Within transition-state theory on PBEsol, an individual Ni adatom at the Zr(0001) B-step with triangular microfacets (remark: the same calculation in r2SCAN+rVV10 missed its lab check on barriers; the adatom is metastable, as it's lower once it enters or rearranges the surface) is found to have a hop frequency per pathway on the terrace at 25 °C of 2.1e+09 s⁻¹, a hop frequency per pathway on the terrace at 100 °C of 9.4e+09 s⁻¹, a hop frequency per pathway on the terrace at 250 °C of 5.1e+10 s⁻¹ and a hop frequency per pathway on the terrace at 400 °C of 1.3e+11 s⁻¹.

Within HSE06 at r2SCAN's lattice, antisite silicon on the carbon sublattice complexed with chlorine substituting for carbon (SiC–ClC) in 4H-SiC (4H polytype, charge state +2, point group Cs) is found to have an interatomic distance d_Si–Si from the defect Si, averaged over 4 adjacent Si atoms of 2.143 Å.

Within transition-state theory on RPBE//r2SCAN+rVV10, the reaction BCl3(g) + H* → BCl2* + HCl(g) (exchange with a surface group; the two bonds swap partners) at a surface Sn atom next to Ge on (2×1) phase of H-covered Ge(001) (slab model with a 2.56 nm² lateral cell) (remark: not checked against measurements) is found to have a log10 of the reaction rate per free site in s⁻¹ from the gas at 1 Torr and 300 °C of -12.0, a log10 of the reaction rate per free site in s⁻¹ from the gas at 1 Torr and 400 °C of -9.8 and a log10 of the reaction rate per free site in s⁻¹ from the gas at 1 Torr and 500 °C of -8.2.

Within RPBE//rev-vdW-DF2, H atom transfer from adsorbed AlH(CH3) to the Al-terminated NiAl(100) surface, leaving Al(CH3)* is found to have a reaction barrier measured from the adsorbed reactant of 0.35 eV.

Within PBEsol, a supported Mo_3 cluster on bare GaN(10-10) (lowest-energy structure found, unreacted with the surface) (remark: the same calculation in r2SCAN+rVV10 missed its lab check; the intact adatom is only metastable; rests on an intact structure that is metastable against reacting with the surface) is found to have a cluster binding energy per atom vs. separated adatoms on the surface (positive = bound) of 1.30 eV and a reaction energy for cluster(N) → cluster(N−1) + isolated adatom, all adsorbed of 1.48 eV.

Within r2SCAN on HSE06 geometries, copper substituting for lanthanum (CuLa) in hexagonal La2O3 (charge -1, spin 1/2, about Cs symmetry, nucleus: O with 1 Cu at 1.93 Å and 3 La at 2.37 to 2.49 Å, 1.93 Å from the atom with the most spin, mean of 2 alike) is found to have a ¹⁷O NQCC of -3.47 MHz and a net spin within the atom's Voronoi cell of 0.081 electrons.

Within optB86b-vdW on r2SCAN geometries, iron substituting for nitrogen (FeN) in MoN (Pnma, No. 62) (chemical potentials bounded by the elemental phases or spontaneous vacancy formation, competing compounds not considered) (remark: not checked against measurements; the perfect host can distort, which makes this less sure) is found to have a dissolution energy of Fe from bulk Fe (Mo-rich) of 3.73 eV and a dissolution energy of Fe from bulk Fe (N-rich) of 4.80 eV.

Within binary-encounter-Bethe (BEB) theory on G0W0 levels//ωB97X-D3(BJ), gaseous Zr(OMe)3(SMe) (name: (methanethiolato)trimethoxozirconium) (remark: not checked against measurements) is found to have a maximum total EI cross section of 27.0 Å² and a peak position of the electron-impact ionization cross section of 75 eV.